Crystal, Symmetry, Theory, Computed electronic band gap E_g with SOC included [eV]
ordered Rb₁.₅Na₀.₅MgPb, Pm, HSE06, 0.00
ordered CaAuSb₀.₅P₀.₅, P3m1, HSE06, 0.00
As₂PtS₃Y₆, C2/m, r2SCAN, 0.00
GeLaPt₂, Cmcm, r2SCAN, 0.00
Li₆MgSn₂, Pnnm, r2SCAN, 0.00
AuGdPb, F4̄3m, r2SCAN, 0.00
InIr₅Ta₄, Pmmm, r2SCAN, 0.00
Tl2AgCuSe4, I-4, r2SCAN+rVV10, 0.00